Calculated properties

With r²SCAN+rVV10, we obtain for AuVSe3 (space group P21/m) (remark: the magnetic order is undecided) a maximum local magnetic moment of 1.31 Bohr magnetons, a spontaneous magnetization of 0.11 T, an absolute value of the spin polarization at EF of 53 % and a lowest energy among non-FM spin configurations, referenced to FM of 0.0 meV per magnetic atom.